Simulation summary

[DFT-HSE06] Pt5CdSi [P4/mmm]: formation energy per atom = -0.6 eV atom⁻¹
[DFT-PBEsol] PtCo5Al6 [Cmmm]: formation energy per atom = -0.7 eV atom⁻¹
[DFT (LDA)] trigonal Ta2TiSi3C6 [P3m1, No. 156] (remark: doubtful: it includes the strain energy of another functional's geometry): formation energy per atom = 0.0 eV atom⁻¹
[SevenNet-l3i5 (machine-learned potential)] monoclinic Au3Cu4In2 [C2/m, No. 12]: formation energy per atom = -0.1 eV atom⁻¹
[DFT-r2SCAN] monoclinic VCoFe6Pt2Ni6 [Cm, No. 8] (remark: doubtful): formation energy per atom = -0.1 eV atom⁻¹
[vdW-DF-cx] Ta7Ru [I4/mmm]: formation energy per atom = -0.1 eV atom⁻¹
[PET-OMat-S (machine-learned potential)] cubic CoNi3S4 [P-43m, No. 215]: formation energy per atom = -0.4 eV atom⁻¹
[DFT-r2SCAN] tetragonal Ag4ZrTe4 [I-42m, No. 121]: formation energy per atom = -0.4 eV atom⁻¹
[GAM] trigonal RuNb3C2N2 [P3m1, No. 156]: formation energy per atom = 0.2 eV atom⁻¹
[DFT-PBEsol] monoclinic Sc2GeSe4 [C2/m, No. 12]: formation energy per atom = -1.3 eV atom⁻¹
[DFT (LDA)] triclinic Sn2GeTeSe3 [P1, No. 1], P1 order with 46% unlike pairs (remark: doubtful: it includes the strain energy of another functional's geometry): formation energy per atom = -0.2 eV atom⁻¹
[DFT (LDA)] tetragonal FeAlGe [P4/nmm, No. 129]: formation energy per atom = -0.3 eV atom⁻¹
[DFT-HSE06] trigonal MgRh2Zn3Si2 [P3m1, No. 156] (remark: doubtful: it includes the strain energy of another functional's geometry): formation energy per atom = -0.6 eV atom⁻¹
[RPA@r2SCAN] B1 GaAs: formation energy per atom = 0.0 eV atom⁻¹; vs experiment: GaAs (F-43m): formation enthalpy -71 kJ/mol (298 K)
[DFT-r2SCAN] orthorhombic Ca8Bi3SbO2 [Amm2, No. 38]: formation energy per atom = -1.8 eV atom⁻¹
[MACE-MPA-0 (machine-learned potential)] Ca2Co3Au [R-3m]: formation energy per atom = -0.1 eV atom⁻¹
[DFT-PBEsol] orthorhombic AgAuBi8 [C222, No. 21]: formation energy per atom = 0.0 eV atom⁻¹
[r2SCAN+D4] Ga3PAs2 [Immm]: formation energy per atom = -0.1 eV atom⁻¹
[DFT-PBEsol] orthorhombic Hf3Zn5 [Pmmm, No. 47]: formation energy per atom = -0.2 eV atom⁻¹
[PET-MAD-S 1.6 (machine-learned potential)] tetragonal RbMgNaTe2 [I-4m2, No. 119]: formation energy per atom = -1.2 eV atom⁻¹
[DFT-r2SCAN] tetragonal BaAg2P2 [I4/mmm, No. 139]: formation energy per atom = -0.5 eV atom⁻¹
[SevenNet-0 (machine-learned potential)] trigonal Cd3Zn3S2Se4 [P3m1, No. 156]: formation energy per atom = -0.7 eV atom⁻¹
[r2SCAN+D3(BJ)-ATM] cubic LaCu3O4 [Pm-3n, No. 223]: formation energy per atom = -1.6 eV atom⁻¹
[DFT-HSE06] rhombohedral Lu2SiSe [R-3m, No. 166]: formation energy per atom = -1.4 eV atom⁻¹
[SOGGA] orthorhombic NbIrCo2 [Amm2, No. 38] (remark: doubtful: it includes the strain energy of another functional's geometry): formation energy per atom = -0.3 eV atom⁻¹
[PET-OMat-S (machine-learned potential)] HfPdHg2 [P4/mmm]: formation energy per atom = -0.1 eV atom⁻¹
[DFT-HSE06] CdPbAs2 [Amm2] (remark: doubtful: it includes the strain energy of another functional's geometry): formation energy per atom = 0.0 eV atom⁻¹
[BEEF-vdW] monoclinic Hf3TiP4 [P2/c, No. 13] (remark: doubtful: it includes the strain energy of another functional's geometry): formation energy per atom = -1.2 eV atom⁻¹
[r2SCAN+rVV10] MnCo4Al2In [Pmmm] (remark: doubtful: it includes the strain energy of another functional's geometry): formation energy per atom = -0.2 eV atom⁻¹
[PET-OMat-S (machine-learned potential)] triclinic Cu2ZnPbS2Se2 [P1, No. 1]: formation energy per atom = -0.4 eV atom⁻¹
[optB88-vdW] trigonal Pb2I3Br [P-3m1, No. 164]: formation energy per atom = -0.9 eV atom⁻¹
[vdW-DF-cx] trigonal SnP4S7 [P-3m1, No. 164]: formation energy per atom = -0.2 eV atom⁻¹